Task: estimate the r²SCAN result for MgNiZn [Imma].
Answer: unscreened plasma frequency 5.35 eV, root-mean-square Fermi velocity 6.33 ×10⁵ m/s, ρ0 × λ 11.6 ×10⁻¹⁶ Ω m², lowest Drude plasma frequency 3.83 eV, maximum plasma energy ħω_p 6.39 eV and resistivity–mean free path product along the best axis 8.29 ×10⁻¹⁶ Ω m²